Simulation summary

When the gas-phase reaction e + Al(PH3) → PH3⁺ + Al + 2e is calculated with ωB97M-V//ωB97X-D3(BJ) (remark: not checked against measurements), the thermochemical threshold at 0 K is 10.08 eV. We ran PBE0-D3(BJ)//ωB97X-D3(BJ) on the gas-phase dissociative ionization e⁻ + AlCl(NMe3) → AlCl + NMe3⁺ + 2 e⁻ (remark: not checked against measurements) and found that its thermochemical threshold at 0 K is 8.22 eV. When the gas-phase dissociative electron attachment e⁻ + Zr(NH2)2(NMe2) → Zr(NH2)2⁻ + NMe2 is calculated with ωB97M-V//ωB97X-D3(BJ) (remark: not checked against measurements), the thermochemical threshold at 0 K is 3.46 eV. We ran B2GP-PLYP-D3(BJ)//ωB97X-D3(BJ) on the gas-phase dissociative electron attachment e⁻ + Si(OH)(OtBu)3 → Si(OtBu)3 + OH⁻ (remark: not checked against measurements) and found that its thermochemical threshold at 0 K is 4.11 eV. When the gas-phase dissociative ionization e⁻ + tBu-dad → (CH3)3CNCHCHN⁺ (as loosely held pieces) + tBu + 2 e⁻ (parent molecule: 1,4-di-tert-butyl-1,4-diazabutadiene) is calculated with PBE0-D3(BJ)//ωB97X-D3(BJ), the thermochemical threshold at 0 K is 9.26 eV. We ran r2SCAN-D4//ωB97X-D3(BJ) on Te(SiH3)(g) + e⁻ → Te(g) + SiH3⁻(g) (remark: not checked against measurements) and found that its thermochemical threshold at 0 K is 1.33 eV. We ran B2GP-PLYP-D3(BJ)//ωB97X-D3(BJ) on the gas-phase ion-pair formation e⁻ + GaH3(SMe2) → GaH3⁻ + Me2S⁺ + e⁻ (remark: not checked against measurements) and found that its thermochemical threshold at 0 K is 9.07 eV. We ran r2SCAN-D4//ωB97X-D3(BJ) on the gas-phase ion-pair formation e⁻ + Ir(acac)(C4H6) → Ir(acac)⁻ + 1,3-C4H6⁺ + e⁻ (acac: acetylacetonato, ligand: butadiene) (remark: not checked against measurements; a ground state's spin is unsure) and found that its thermochemical threshold at 0 K is 12.13 eV. We ran B2GP-PLYP-D3(BJ)//ωB97X-D3(BJ) on the gas-phase electron-impact dissociative ionization Cu(OAc) + e⁻ → OAc⁺ (rearranged) + Cu + 2e⁻ (remark: not checked against measurements) and found that its thermochemical threshold at 0 K is 11.03 eV. We ran B2GP-PLYP-D3(BJ)//ωB97X-D3(BJ) on the gas-phase dissociative ionization e⁻ + IrOI2 → IrOI + I⁺ + 2 e⁻ (remark: not checked against measurements; includes a large, rough spin-orbit shift; a ground state's spin is unsure) and found that its thermochemical threshold at 0 K is 12.79 eV. When the gas-phase ion-pair formation e⁻ + EtPO3H2 → CH3CH2PO2OH⁺ (rearranged) + H⁻ + e⁻ (parent molecule: ethylphosphonic acid) is calculated with r2SCAN-D4//ωB97X-D3(BJ) (remark: not checked against measurements), the thermochemical threshold at 0 K is 11.42 eV. We ran B2GP-PLYP-D3(BJ)//ωB97X-D3(BJ) on the reaction AsClBr(g) + e⁻ → AsBr⁺(g) + Cl(g) + 2e⁻ (remark: not checked against measurements) and found that its thermochemical threshold at 0 K is 11.77 eV. When the gas-phase dissociative ionization e⁻ + InCl2(OtBu) → InCl(OtBu) + Cl⁺ + 2 e⁻ is calculated with PBE0-D3(BJ)//ωB97X-D3(BJ) (remark: not checked against measurements), the thermochemical threshold at 0 K is 16.62 eV. When the gas-phase ion-pair formation e⁻ + HfH(vinyl)3 → Hf(vinyl)3⁺ + H⁻ + e⁻ is calculated with PBE0-D3(BJ)//ωB97X-D3(BJ) (remark: not checked against measurements), the thermochemical threshold at 0 K is 8.29 eV. When the gas-phase dissociative electron attachment e⁻ + MnCl(CO)4 → Mn(CO)4 + Cl⁻ is calculated with B2GP-PLYP-D3(BJ)//ωB97X-D3(BJ) (remark: not checked against measurements; a ground state's spin is unsure; spin-contaminated), the thermochemical threshold at 0 K is 0.43 eV. We ran B2GP-PLYP-D3(BJ)//ωB97X-D3(BJ) on the gas-phase ion-pair formation e⁻ + RuEt(CO) → Ru(CO)⁻ + C2H5⁺ + e⁻ (remark: not checked against measurements; spin-contaminated) and found that its thermochemical threshold at 0 K is 9.53 eV. When the electron-induced heterolytic cleavage AsOCl → AsO⁺ + Cl⁻ in the gas phase is calculated with ωB97M-V//ωB97X-D3(BJ) (remark: not checked against measurements), the thermochemical threshold at 0 K is 8.18 eV. We ran ωB97M-V//ωB97X-D3(BJ) on the gas-phase dissociative ionization e⁻ + Mg(vinyl)Cl → Mg(vinyl)⁺ + Cl + 2 e⁻ (remark: not checked against measurements) and found that its thermochemical threshold at 0 K is 11.57 eV. When Ag⁻ formation via the gas-phase ion-pair process Ag(NH3) + e → Ag⁻ + NH3⁺ + e is calculated with r2SCAN-D4//ωB97X-D3(BJ) (remark: not checked against measurements), the thermochemical threshold at 0 K is 9.03 eV. We ran ωB97M-V//ωB97X-D3(BJ) on the gas-phase dissociative ionization e⁻ + GaH(NMe2) → Ga(NMe2)⁺ + H + 2 e⁻ (remark: not checked against measurements) and found that its thermochemical threshold at 0 K is 8.63 eV. We ran r2SCAN-D4//ωB97X-D3(BJ) on the gas-phase dissociative ionization e⁻ + SnH2Et2 → SnHEt2 + H⁺ + 2 e⁻ (remark: not checked against measurements) and found that its thermochemical threshold at 0 K is 16.69 eV. We ran B2GP-PLYP-D3(BJ)//ωB97X-D3(BJ) on the gas-phase dissociative ionization e⁻ + GeHMe2Cl → GeHMeCl⁺ + CH3 + 2 e⁻ (remark: not checked against measurements) and found that its thermochemical threshold at 0 K is 10.74 eV. When the gas-phase dissociative ionization e⁻ + ZrCp2Me → ZrCp2 + CH3⁺ + 2 e⁻ is calculated with PBE0-D3(BJ)//ωB97X-D3(BJ) (remark: not checked against measurements), the thermochemical threshold at 0 K is 12.78 eV. We ran B2GP-PLYP-D3(BJ)//ωB97X-D3(BJ) on the gas-phase dissociative ionization e⁻ + Ge(NHMe)(NEtMe) → Ge(NHMe)⁺ + NEtMe + 2 e⁻ (remark: not checked against measurements) and found that its thermochemical threshold at 0 K is 9.69 eV.